Calculations on a regular O atom (as a self-trapping site) near the interface of amorphous HfO2 on amorphous SiO2 (within a-HfO₂, 4.6 Å beyond interface 2, first shell of 2 Hf) with TASK (remark: one site in one model; the glass itself may hold the carrier; the defect moves or rebonds away from this site; not converged with the cell's size; the same calculation in HSE06 missed its lab check) yield an E(+3/0) − EV, with EV of amorphous HfO₂ of 0.23 eV.
With TASK, we obtain for interstitial O near the a-HfO₂/a-Al₂O₃ interface (3.2 Å into amorphous HfO₂ from interface 2, bonded to 1 Al + 1 Hf + 1 O at charge +2 and to 1 Al + 2 Hf at charge -2) (remark: one site in one model; the glass itself may hold the carrier; its depth differs with its charge; the same calculation in HSE06 missed its lab check) an E(0/-2) − EV, with EV of amorphous HfO₂ of 0.88 eV.